Calculated properties

[binary-encounter-Bethe (BEB) theory on G0W0 levels//ωB97X-D3(BJ)] gaseous Mo(EtCp)H2, name: (ethylcyclopentadienyl)dihydridomolybdenum (remark: not checked against measurements): electron-impact ionization rate constant (Maxwellian EEDF, T_e = 2 eV) = 1.2e-15 m³/s, electron-impact ionization rate constant (Maxwellian EEDF, T_e = 3 eV) = 7.8e-15 m³/s, electron-impact ionization rate constant (Maxwellian EEDF, T_e = 5 eV) = 4.2e-14 m³/s, electron-impact ionization rate constant (Maxwellian EEDF, T_e = 10 eV) = 1.9e-13 m³/s
[r²SCAN+rVV10] layered hexagonal ZnO alloyed with Na and Al (4.17% and 4.17% of the cation sublattice, respectively), flat layers imposed, relaxed lattice parameters and positions (zero stress), one Zn44Na2Al2O48 SQS, no configurational averaging: CN_eff(O) = 4.4, mean bond length around O = 2.017 Å
[r²SCAN ΔSCF on r²SCAN+rVV10 geometries] Si(100)-2×1 surface saturated with H–Si–Si–NH2 dimers, all oriented the same way within a row, F atom (bonded to Si of the surface; one of 2 alike) of reacted SF6 (split into F4S (with no bond to the surface) and 2 × F (on Si)), adsorbate coverage of 0.85 per nm² (remark: its lab check passed, but had no case like this; other products may be lower): E_B(F 1s) (adsorbate-free surface E_vac = 0, calibrated to one experimental line) = 689.89 eV
[r2SCAN meta-GGA] a-InZnO (In:Zn = 2:1), O atom (bonded to 4 Zn; 3.57 Å from the defect) at interstitial H (charge -1; as a hydroxyl; nearest metals Zn at 2.4 Å, Zn at 2.5 Å, Zn at 2.5 Å, Zn at 2.6 Å and In at 3.0 Å) (remark: such values missed their lab check; a learned potential made the glass; it may ionize in a larger cell; metals trap two of the electrons, and in HSE06 such forms are almost never as stable as charge +1): C_Q(¹⁷O) = 1.03 MHz, asymmetry parameter η of the electric field gradient tensor = 0.68
[r²SCAN+rVV10] Mo(110) surface with an adatom, added Mo atom (originally bonded to 4 Mo) carrying 6 CO, A = 1.75 nm² per surface cell (remark: a state may be metastable): length of the shortest bond between Mo and a surface atom = 2.83 Å, number of surface atoms still bonded to the Mo atom = 3
[r²SCAN on r²SCAN+rVV10 geometries] Ru(0001) fully covered with fcc-site H, intact adsorbed InMe3, adsorbate coverage of 0.99 per nm²: work function after adsorption = 5.03 eV
[r²SCAN+rVV10] otherwise clean InN(10-10) surface, reaction C2H5* → H* + C2H4(g) (β-hydride elimination; the group's β H atom goes to a surface N atom that is three or more bonds from its site) at two bonded surface atoms (In-C2H5 and N-H), lateral cell area of 1.61 nm²: change in activation barrier due to zero-point energy = -0.19 eV, zero-point vibrational energy (ZPVE) correction to the reaction energy for forming the separated products = -0.08 eV
[r²SCAN+rVV10] ZrN(100) surface carrying 4.8 adsorbed oxygen atoms per nm², with no adsorbates beforehand, reaction 1/2 O2(g) → O(surface), A = 0.84 nm² per surface cell (remark: not checked against measurements; a rebuilt layer, which a real surface needn't reach): mean energy of reaction for building up this coverage from zero = -4.31 eV, mean reaction energy between 2.4 nm⁻² and this coverage = -4.94 eV
[PBEsol on r²SCAN+rVV10 geometries] perovskite BaZrO3 with 2 Ga for Zr and 1 O vacancy in 8 formula units, lowest arrangement found, stress-free, space group Amm2, pseudocubic axes a ≤ b ≤ c (remark: not checked against measurements; its symmetry isn't settled): ⟨Z*_aa⟩ of Ba = 2.68 e, mean Born effective charge Z*_bb of Ba = 2.68 e, ⟨Z*_cc⟩ of Ba = 2.85 e, ⟨Z*_aa⟩ of Zr = 5.96 e, mean Born effective charge Z*_bb of Zr = 5.96 e, ⟨Z*_cc⟩ of Zr = 6.03 e
[a mean-field microkinetic model on RPBE//rev-vdW-DF2 (worse than guessing on published processes)] thermal ALD of Cu on Cu(111) from Cu(P(CH3)3)(acac), then O2, doses: 10 Pa for 2 s then 100 Pa for 10 s, with 5 s purges, acac: acetylacetonate (remark: this model missed its lab check; the growth of metal is probably false, as such processes give oxides; the model has no sink for the precursor's carbon, so any that stays limits growth; saturation is unsure, as dense layers rebuild the surface; no growth of Cu; that may be false, as this functional puts deposition too far uphill): net Cu gain per ALD cycle at a substrate temperature of 400 °C = 0.00 atoms/nm²
[PBEsol on r²SCAN+rVV10 geometries] CoSi2(001)/Pca2_1-Hf0.5Zr0.5O2(001)/CoSi2(001) junction in short circuit with Si termination of both electrodes, 8 cation planes thick, ordered alloy, fluorite-type CoSi2 strained to fit the film, abrupt single-domain model, polarization counted from cubic fluorite, with 1/2 N added for each outermost cation at its top interface, polarized toward the top interface (remark: not checked against measurements; the electrode is strained by up to 5.1%): E_z in the film (+z along the out-of-plane polarization) = -2.3 MV/cm
[PBEsol on rescaled r²SCAN geometries] Ni3Si in Pm-3m, interstitial I, I takes a site of Si and pushes that atom out, under 1 bar each of HI and H2, if no compound forms (remark: not checked against measurements; the lowest interstitial has a host atom off its site, which may take a high barrier to reach; the whole cell distorts with the interstitial, so it may depend much on the cell's size; the small cell strains the interstitial, raising its energy): log₁₀ c_eq (dissolved I atoms per host atom, T = 100 °C) = -104.7, log₁₀ c_eq (dissolved I atoms per host atom, T = 400 °C) = -59.9, log₁₀ c_eq (dissolved I atoms per host atom, T = 800 °C) = -39.0